First-principles data

Calculations on the band of the Si-Si stretch of SiH2 bonded to two Si (mixed with the motion of the slab's own bonds; the higher in wavenumber of 2 such; one mode per cell) at the reacting site after the step SiH2(g) → SiH2* (at the two atoms of one dimer (bare Si and bare Si)) on silicon (001) (clean, 2x1 reconstruction) (2.4 nm² surface cell) with rev-vdW-DF2 (remark: the product may have lower forms) yield a harmonic wavenumber of 494 cm-1.